Simulation summary

[finite-field PBEsol] hydroxylated (101) face of α-cristobalite SiO2 with 4.9 OH nm⁻² present as single silanols, those unreacted O-H bonds that were held in place (5 per cell) around the step O-Hf(OMe)3* + H2S → O-Hf(OMe)2(SH)* + MeOH (earlier: Hf(OMe)4 monomer binds at O-H and loses OMe as MeOH), 1.6 nm² per periodic cell (remark: not checked against measurements; the product may have lower forms; each bond is taken as a local mode): summed IR stretch intensity (after the step, E ⊥ surface) = 253 km/mol